Simulation summary

tetragonal Y2MnPt3Si4 (P-4m2, no. 115) was studied in r2SCAN + SOC, where its orbital moments (spins along a, Mn) equals 0.044 μB and its orbital moments (spins along b, Mn) equals 0.041 μB.

Within r2SCAN + SOC, B31 MnP is found to have an orbital moments (spins along b, Mn) of 0.018 μB and an orbital moments (spins along [−0.41 0 1], Mn) of 0.018 μB.

Within r2SCAN + SOC, Fe2Ni9Zn (P4/mmm) is found to have an orbital moments (spins along c, Fe) of 0.051 μB and an orbital moments (spins along a, Fe) of 0.049 μB.

tetragonal FePd2Cu (I4/mmm, no. 139) was studied in r2SCAN + SOC, where its orbital moments (spins along c, Fe) equals 0.066 μB, its orbital moments (spins along c, Pd) equals 0.027 μB, its orbital moments (spins along a, Fe) equals 0.060 μB and its orbital moments (spins along a, Pd) equals 0.028 μB.